A substitutional iron impurity at the magnesium site in Mg$_2$ZnS$_3$ in Cc (crystallographic site 4a located at 0, 0.08, 0) was studied in HSE, where its (+/0) defect level above the top of the valence band equals 1.08 eV, its (+/0) defect level below the bottom of the conduction band equals 3.01 eV, its (0/-) defect level above the top of the valence band equals 3.92 eV and its (0/-) defect level below the bottom of the conduction band equals 0.18 eV.
Within r²SCAN, the (-111) surface of CuB2S4O16 in P-1 (ending in half a plane of O over 2 O, B, O, half a plane of O and O) is found to have an outward shift δz of outer O atoms with respect to mid-slab of -0.43 angstrom.